Calculated properties

Crystal  Symmetry  Case  Functional  Result
IrNiCl6  P-31c, trigonal  193Ir Mössbauer effect  r2SCAN+rVV10  QS(Ir) 0.55 mm/s; Vzz(Ir) 3.56 ×10²¹ V/m²; EFG asymmetry parameter η at the Ir site 0.00
Zr2AuIn  I4/mmm  197Au Mössbauer spectrum  r²SCAN  QS(Au) -1.79 mm/s; Vzz(Au) -16.9 ×10²¹ V/m²; EFG asymmetry parameter η at the Au site 0.00
La2IrPdP2  P-6m2  193Ir Mössbauer spectrum  r²SCAN  QS(Ir) 5.58 mm/s; Vzz(Ir) 36.2 ×10²¹ V/m²; EFG asymmetry parameter η at the Ir site 0.00
InAu2Mg3  P4/mmm, tetragonal  197Au Mössbauer effect  r²SCAN  QS(Au) 0.27 mm/s; Vzz(Au) 2.53 ×10²¹ V/m²; EFG asymmetry parameter η at the Au site 0.00
AuCu2Pd6  Fmmm, orthorhombic  197Au Mössbauer effect  r²SCAN  QS(Au) 0.53 mm/s; Vzz(Au) 4.58 ×10²¹ V/m²; EFG asymmetry parameter η at the Au site 0.78
PuAuTlSe3  Cmcm, orthorhombic  197Au Mössbauer effect  r2SCAN+rVV10  QS(Au) -1.67 mm/s; Vzz(Au) -15.6 ×10²¹ V/m²; EFG asymmetry parameter η at the Au site 0.26
Au2Ca2Sb  Immm, orthorhombic  197Au Mössbauer effect  r2SCAN+rVV10  QS(Au) 3.95 mm/s; Vzz(Au) 35.1 ×10²¹ V/m²; EFG asymmetry parameter η at the Au site 0.61
Ti2CrIr  P4/mmm  193Ir Mössbauer spectrum  r²SCAN  QS(Ir) 3.09 mm/s; Vzz(Ir) 20.0 ×10²¹ V/m²; EFG asymmetry parameter η at the Ir site 0.00
Au2Sr6P  Pnnm, orthorhombic  197Au Mössbauer effect  r²SCAN  QS(Au) 1.03 mm/s; Vzz(Au) 9.56 ×10²¹ V/m²; EFG asymmetry parameter η at the Au site 0.33
Ir2Eu2O7  Fd-3m, cubic  193Ir Mössbauer effect  r²SCAN  QS(Ir) -2.51 mm/s; Vzz(Ir) -16.3 ×10²¹ V/m²; EFG asymmetry parameter η at the Ir site 0.00
Zn2AuY3  P4/mmm, tetragonal  197Au Mössbauer effect  r²SCAN  QS(Au) -0.93 mm/s; Vzz(Au) -8.74 ×10²¹ V/m²; EFG asymmetry parameter η at the Au site 0.00
RuAu2Zn5  I4/mmm  197Au Mössbauer spectrum  r²SCAN  QS(Au) 0.76 mm/s; Vzz(Au) 7.16 ×10²¹ V/m²; EFG asymmetry parameter η at the Au site 0.00
AuMgRbSe2  Cmme, orthorhombic  197Au Mössbauer effect  r2SCAN+rVV10  QS(Au) -5.26 mm/s; Vzz(Au) -47.4 ×10²¹ V/m²; EFG asymmetry parameter η at the Au site 0.53
SrMgAuSn2  I-4m2  197Au Mössbauer spectrum  r²SCAN  QS(Au) -0.52 mm/s; Vzz(Au) -4.92 ×10²¹ V/m²; EFG asymmetry parameter η at the Au site 0.00
Ni5Ir4Si4  I4/m  193Ir Mössbauer spectrum  r²SCAN  QS(Ir) -1.44 mm/s; Vzz(Ir) -8.56 ×10²¹ V/m²; EFG asymmetry parameter η at the Ir site 0.77
IrNi4Ti  C2/m, monoclinic  193Ir Mössbauer effect  r²SCAN  QS(Ir) 1.65 mm/s; Vzz(Ir) 10.4 ×10²¹ V/m²; EFG asymmetry parameter η at the Ir site 0.41
Cs6Au2OBr2  C2/m  197Au Mössbauer spectrum  r2SCAN+rVV10  QS(Au) -0.23 mm/s; Vzz(Au) -2.11 ×10²¹ V/m²; EFG asymmetry parameter η at the Au site 0.22
La4IrTe2Se  P2/m  193Ir Mössbauer spectrum  r2SCAN+rVV10  QS(Ir) -6.82 mm/s; Vzz(Ir) -43.9 ×10²¹ V/m²; EFG asymmetry parameter η at the Ir site 0.21
ZnIrNiBa  R3m, rhombohedral  193Ir Mössbauer effect  r²SCAN  QS(Ir) 1.94 mm/s; Vzz(Ir) 12.6 ×10²¹ V/m²; EFG asymmetry parameter η at the Ir site 0.00
IrSrAs2  R-3m, rhombohedral  193Ir Mössbauer effect  r²SCAN  QS(Ir) 1.50 mm/s; Vzz(Ir) 9.71 ×10²¹ V/m²; EFG asymmetry parameter η at the Ir site 0.00
Au2La4N  Cmce, orthorhombic  197Au Mössbauer effect  r²SCAN  QS(Au) -3.00 mm/s; Vzz(Au) -25.9 ×10²¹ V/m²; EFG asymmetry parameter η at the Au site 0.76
Sr2Ag3Au2  C2/m  197Au Mössbauer spectrum  r²SCAN  QS(Au) 2.46 mm/s; Vzz(Au) 22.6 ×10²¹ V/m²; EFG asymmetry parameter η at the Au site 0.39
Au2CuTe4  C2/m, monoclinic  197Au Mössbauer effect  r²SCAN  QS(Au) 0.23 mm/s; Vzz(Au) 2.07 ×10²¹ V/m²; EFG asymmetry parameter η at the Au site 0.50
Ga4AuNi3La2  P-4m2, tetragonal  197Au Mössbauer effect  r²SCAN  QS(Au) 0.53 mm/s; Vzz(Au) 5.03 ×10²¹ V/m²; EFG asymmetry parameter η at the Au site 0.00